Simulation summary

Within HSE06+D3(BJ)//r2SCAN+rVV10, an adsorbed Ru 2-mer on clean rutile-type TiO2(110) (most favorable adsorption geometry found, cluster unreacted with the surface) (remark: the same calculation in r2SCAN+rVV10 missed its lab check; the intact adatom is only metastable; depends on the slab's thickness) is found to have an E_b/n relative to isolated adatoms (positive = attractive) of 0.68 eV and a detachment energy of one atom to an isolated adatom of 1.35 eV.
Within r2SCAN on HSE06 geometries, a complex of vanadium substituting for silicon and scandium substituting for silicon in 4H-carborundum in P6_3mc, no. 186 (4H polytype, charge -1, spin 1/2, on the quasi-cubic site of Si and the quasi-cubic site of Si, about C1 symmetry, nucleus: V with 4 C at 1.88 to 2.00 Å, part of the defect and with the most spin) (remark: not checked against measurements) is found to have a quadrupole coupling constant e²qQ/h for ⁵¹V of -3.82 MHz.
Within r2SCAN+rVV10, a Mo atom (bonded to 5 Cl, and to O of the surface) of intact adsorbed MoCl5 on amorphous SiO2 with 4.1 OH groups/nm² (surface coverage 0.69 nm⁻²) (remark: one small patch, and a learned potential made the glass; the surface is metastable, as it has a lower form) is found to have a smallest bond length d(Mo–Cl) of 2.23 Å, a maximum bond distance r_max(Mo–Cl) of 2.36 Å, a molybdenum–oxygen bond distance to the surface of 2.23 Å and a height h above the top non-H atom of the adsorbate-free slab of 2.1 Å.
An F atom (in F5W; bonded to W) of the adsorbed product of the step O-H* + WF6 → O-WF5* + HF on hydroxylated rutile SnO2(110), with 4.7 terminal OH and 4.7 bridging OH per nm² (coverage 0.78 per nm²) was studied in PBEsol ΔSCF on r2SCAN+rVV10 geometries (remark: its lab check passed, but had no case like this; the product may have lower forms; less sure, as electrons probably drifted into a level that the hole pulls down), where its F 1s core ionization energy (relative to the vacuum level of the surface with no adsorbate, calibrated using one experimental peak) equals 690.16 eV.
Within rev-vdW-DF2, the conversion of surface-bound Al(CH3)3F and MoF5 into surface-bound Al(CH3)2F and Mo(CH3)F5 on Mo(111) (remark: this method missed its lab check; only an estimate, as no saddle converged; further bonds break past the saddle) is found to have an energy barrier measured from the isolated adsorbed reactants of 1.69 eV.
An O atom (bonded to 2 Si at 1.60 to 1.64 Å with an angle of 123°; 2.7 Å from the defect's centre; 2.3 Å into the amorphous SiO2 from the interface) at interstitial H (charge -1; 4.5 Å into the amorphous SiO2 from the interface) in a stack of all-amorphous Al2O3-on-SiO2 stack was studied in r2SCAN ΔSCF on HSE06 geometries (remark: atoms' shifts narrowly missed their lab check; one small model of the interface; includes this model's interface dipole), where its O 1s chemical shift from the average binding energy in the bulk-like region of the amorphous Al2O3 in the absence of the defect equals -0.87 eV.
Pt(MeCp)Me3 adsorbed on Si(111), with one CH3 on each top Si atom (molecular adsorbate, areal density 0.87 nm⁻²) was studied in r2SCAN+rVV10, where its sum of the net atomic Bader charges over the adsorbate equals 0.00 e and its ΔE_vac on adsorption equals -0.06 eV.
Within binary-encounter-Bethe (BEB) theory on G0W0 levels//ωB97X-D3(BJ), gaseous AsMe2(OiPr) (name: isopropoxydimethylarsine) (remark: not checked against measurements) is found to have a total ionisation cross section σ_ion for 10 eV electrons of 0.232 Å², a total ionisation cross section σ_ion for 12 eV electrons of 0.931 Å², a total ionisation cross section σ_ion for 15 eV electrons of 2.93 Å², a total ionisation cross section σ_ion for 20 eV electrons of 7.76 Å², a total ionisation cross section σ_ion for 30 eV electrons of 14.7 Å² and a total ionisation cross section σ_ion for 50 eV electrons of 20.1 Å².
Within r2SCAN + one-dimensional multiphonon theory with HSE06 coupling, a vacancy on the zinc sublattice in zinc telluride (ZnTe) (spin-polarized, total moment 0 μB at charge state 0 and 1 μB at charge state -1) (remark: the spin is unsure; one vibration describes it poorly; one charge would lose its carrier to a band; from an extrapolated curve; other routes probably dominate; such values missed their lab check badly, and real capture can be far faster) is found to have a hole capture cross-section σ_p at room temperature via direct multiphonon emission, defect charge q = -1 before capture of 9.3e-21 cm².
Within hybrid DFT (HSE06), substitutional N on an O site near the amorphous Al2O3/amorphous InGa3Zn2O8 interface (at a depth of 5.2 Å in amorphous Al2O3 from interface 1, 4-fold coordinated by Al) (remark: one site in one model; not converged with the cell's size; this method missed its lab check; includes rebonding) is found to have a ΔQ between the relaxed geometries of charge states +1 and 0 of 6.9 amu^½ Å.
Within r2SCAN with semicore states, an O atom (bonded to 2 In and 1 Zn at 1.94 to 2.18 Å) in amorphous oxide with a metal composition of In:Ga:Zn = 5:1:6 (quenched structure 5, no defects) (remark: such values missed their lab check; a learned potential made the glass) is found to have a ¹⁷O quadrupole coupling constant (C_Q) of 3.07 MHz.
IrSi in Pnma (MnP-type structure, axes b < a < c, in shear on (100) along [010], other stresses relaxed) was studied in DFT-PBEsol (remark: not checked against measurements), where its engineering shear strain γ at the ideal shear strength equals 21 %.
Within harmonic transition-state theory on RPBE//rev-vdW-DF2, the reaction Rh(Me-amd)(CO)2* → Rh(Me-amd)(CO)* + CO* on Rh(111) precovered with 23.5 B per nm² (1.57 nm² cell, Me-amd: N,N'-dimethylacetamidinate) (remark: the surface itself rearranges; an adsorbed state may be short-lived; the layer has a lower arrangement that the search missed; the search may have missed a lower arrangement of the layer; may be too fast, as any rise to the separated fragments isn't counted) is found to have a log10 of the forward rate constant in s⁻¹ at 200 °C of 6.0, a log10 of the forward rate constant in s⁻¹ at 300 °C of 7.8 and a log10 of the forward rate constant in s⁻¹ at 400 °C of 9.1.
the conversion of adsorbed MoF6 and adsorbed SiCl3 into adsorbed MoF5 and adsorbed SiCl3F on Si-terminated Mo5Si3(110) was studied in rev-vdW-DF2 (remark: this method missed its lab check; further bonds break past the saddle), where its energy barrier measured from the isolated adsorbed reactants equals 1.60 eV.
Within DFT (r2SCAN), the recoil ejection of Cl from the surface of Si0.5Ge0.5(100)-(2×1), with one H on each dimer atom, then modified (H replaced by Cl: 0.8 per nm²) (kick along the outward normal to the Cl atom, which has 1 Cl-Si bond to the surface and is outermost, 1.22 nm² cell at 0 K) (remark: not checked against measurements) is found to have an unrelaxed removal energy of neutral Cl (all atoms fixed) of 4.16 eV.
Within DFT (r2SCAN), an O atom (bonded to 2 In and 1 Ga; 3.01 Å from the defect) at interstitial H (charge -1; as a hydroxyl; nearest metals Ga at 2.5 Å, In at 2.7 Å, Ga at 2.9 Å, In at 2.9 Å and Ga at 3.1 Å) in amorphous oxide with a metal composition of In:Ga:Zn = 2:3:1 (remark: not checked against measurements; a learned potential made the glass; metals trap two of the electrons, and in HSE06 such forms are almost never as stable as charge +1; without the cell's charged background, about 0.2 eV higher per unit of positive charge; with the core hole its sign may differ) is found to have an initial-state ΔBE(O 1s) vs. the O mean in the defect-free film of -0.91 eV and a defect-induced initial-state shift in the O 1s binding energy of the same atom of -0.22 eV.
Within RPBE, Mn diffusion along the Σ5 (001) twist grain boundary in fcc Cu (remark: the same calculation in r2SCAN missed its lab check; may depend on the cell's width) is found to have a relative energy of the Mn interstitial or interstitialcy, referenced to the most stable Mn state there of 0.53 eV.
Within DD-RSH-CAM, oxygen at an interstitial site in MgZn7Se8 in F-43m, no. 216 (alloy with an ordered atomic arrangement) (remark: a lower state may be missing; this method missed its lab check) is found to have an ε(0/-2) − E_v of 2.04 eV and an E_c − ε(0/-2) of 1.16 eV.
Within LDA on r2SCAN+rVV10 geometries, a freestanding (001)-oriented ZrO2 thin film 6 cation layers thick, cut from the ferroelectric orthorhombic Pca2_1 phase (polar axis: c, cell area: 27 Å², NH3 uptake: 2 per face per cell, face labels: as-cut polarization) (remark: not checked against measurements; the film left that phase as it relaxed, and what it became depends on the search; sensitive to the arrangement of H) is found to have an E_vac at the face with positive polarisation charge referenced to E_vac at the face with negative polarisation charge of 0.00 eV.
Within HSE06-D3(BJ)//r2SCAN+rVV10, the ligand transfer Cl* + Zn(CH3)2 → CH3* + ZnCl(CH3), which hands CH3 to a top Hf atom (originally bonded to 4 O and 3 Cl) on chlorinated m-HfO2(-111) with 9.2 Cl/nm² (A = 1.31 nm² per surface cell) (remark: r2SCAN+rVV10 missed its lab check on barriers; includes the strain of a crowded layer; the product has a lower form) is found to have an effective activation energy E_a,eff (largest uphill climb from any state to a later one, desorption included) of 1.92 eV.
the gas-phase protolysis Co(CH2CHCH2)(CO)3 + HN(CH3)2 → Co(N(CH3)2)(CO)3 + CH3CHCH2 was studied in ωB97M-V//ωB97X-D3(BJ) (remark: this method missed its lab check on transition metals' reaction enthalpies; a ground state's spin is unsure), where its ΔH_r(T = 298 K) equals 53.0 kJ mol⁻¹, its ΔG_rxn (100 °C, 1 bar) equals 34.4 kJ mol⁻¹, its ΔG_rxn (200 °C, 1 bar) equals 30.0 kJ mol⁻¹, its ΔG_rxn (300 °C, 1 bar) equals 25.6 kJ mol⁻¹ and its ΔG_rxn (400 °C, 1 bar) equals 21.2 kJ mol⁻¹.
A Zn atom (bonded to 4 O; 3.68 Å from the defect) (the lower in coupling of 2 such) at an O vacancy with one H 4.2 Å away (charge -1; as H on metal; the missing O was bonded to 1 Ga and 3 Zn; the metals nearest to the vacant site are Zn at 1.4 Å, Zn at 1.4 Å, Zn at 1.6 Å, Zn at 3.4 Å and Zn at 3.4 Å) in amorphous oxide with a metal composition of In:Ga:Zn = 1:3:6 was studied in LAK on r2SCAN geometries (remark: such values missed their lab check; a learned potential made the glass; metals trap two of the electrons, and in HSE06 such forms are almost never as stable as charge +1), where its nuclear quadrupole coupling constant C_Q of ⁶⁷Zn equals 19.9 MHz.
A Ga atom (bonded to 4 O; 3.25 Å from the defect) at an O vacancy (charge 0; the missing O was bonded to 2 Ga and 1 Zn; nearest metals Ga at 1.7 Å, Ga at 1.7 Å, Zn at 2.8 Å, Ga at 3.2 Å and Ga at 3.3 Å) in amorphous oxide with a metal composition of In:Ga:Zn = 1:3:2 was studied in LAK on r2SCAN geometries (remark: such values missed their lab check; a learned potential made the glass; the sign means little, as η is near 1), where its C_Q (e²qQ/h) of ⁷¹Ga equals -7.7 MHz.
A nitrogen-vacancy complex in germanium (Ge) (minimum-energy configuration at every charge state) was studied in DFT (r2SCAN), where its relaxation volume in charge state 0 equals -33.3 Å³, its lower bound over defect orientations of the formation energy change per unit tensile biaxial strain in the (001) plane, defect charge 0 equals 169 meV/%, its biaxial strain coefficient of the defect formation energy ((001) plane, tensile positive), highest value over all orientations, charge state 0 equals 244 meV/%, its minimum ∂E_form/∂ε over orientations, uniaxial tension along [110] with lateral relaxation, charge state 0 equals 9 meV/% and its rate of change of the formation energy with uniaxial-stress tensile strain along [110], q = 0, highest value over orientations equals 231 meV/%.
Within rev-vdW-DF2, AlHF2_ads → AlHF_ads + F_ads on aluminum-terminated Ni2Al3(10-11) (remark: this method missed its lab check) is found to have an activation energy from the adsorbed reactant of 0.55 eV and an energy of the activated complex relative to the reactant in the gas phase of -1.79 eV.
cubic rocksalt (B1) Al0.75Sc0.25N with zinc and zirconium substituting 2.08% and 2.08% of the cations, respectively (zero pressure, one Al34Sc12ZrZnN48 SQS) was studied in DFT-PBEsol (remark: not checked against measurements), where its a-axis length equals 4.192 Å.
P bound to the C vacancy in tungsten monocarbide (WC) in P-6m2, no. 187 (P coordination: 6 W + 8 C) was studied in r2SCAN+rVV10 on rescaled r2SCAN geometries (remark: not checked against measurements; the small cell strains the interstitial, raising its energy), where its vacancy trapping energy of interstitial phosphorus neglecting zero-point energy (positive when trapping is favorable) equals 7.55 eV and its trapping energy of interstitial phosphorus at the vacancy (positive if trapping is favourable, including r2SCAN zero-point energy) equals 7.55 eV.
A complex of oxygen substituting for sulfur and nitrogen substituting for sulfur in 2H-molybdenum(IV) sulfide (2H polytype, at the measured lattice, charge -1, C3v symmetry, local vibrational mode: the 3rd highest of 3, shared by the defect's N and O) was studied in hybrid DFT (HSE06), where its harmonic frequency equals 548 cm^-1.
Within DFT (r2SCAN), a complex of nitrogen substituting for oxygen and aluminum substituting for yttrium in bixbyite yttrium(III) oxide (charge -1, C1 symmetry, local vibrational mode: the only one found about its light atoms) (remark: its lab check passed, but had no case like this; may lie within the host's longitudinal optical band) is found to have a harmonic frequency of 651 cm^-1 and a harmonic LVM frequency (defect nitrogen as ¹⁵N instead of ¹⁴N) of 648 cm^-1.
Al(CH3)3 adsorbed on an aluminum-terminated RuAl(100) slab precovered with 14.9 fluorine atoms per nm² (lateral cell area: 1.07 nm²) was studied in optB88-vdW//rev-vdW-DF2 (remark: the same calculation in rev-vdW-DF2 missed its lab check on clean surfaces; the surface itself rearranges; it binds differently on the clean surface), where its weakening of adsorption relative to the clean surface (positive if weaker) equals 0.52 eV.
One NO molecule in porous organosilicate glass (SiCOH) with two methyl groups to three Si (modelled as Si27C18O45H54) (at one cell's lowest site, centred 2.43 Å from the nearest atom of the undisturbed glass, closest contact O to H 2.72 Å) was studied in r2SCAN+rVV10 (remark: not checked against measurements; the glass is a bond-switching model; the search can miss sites where the gas takes an electron or reacts), where its incorporation energy relative to the isolated gas species (negative if bound) equals -0.23 eV and its zero-point vibrational energy (ZPVE) correction to the solution energy equals 0.02 eV.
One triplet O2 molecule in amorphous Hf2Si2O5N2 (at one cell's bottleneck, in a ring of 2 Hf, 4 Si, 2 N and 4 O atoms, centred 1.84 Å from the nearest atom of the undisturbed glass, closest contact O to O 2.32 Å) was studied in rev-vdW-DF2 on r2SCAN+rVV10 geometries (remark: not checked against measurements; a learned potential made the glass; the search can miss sites where the gas takes an electron or reacts; for the intact gas, which may also react with the glass), where its permeation barrier (highest point on the lowest-barrier path through the glass, relative to the free gas) equals 2.41 eV.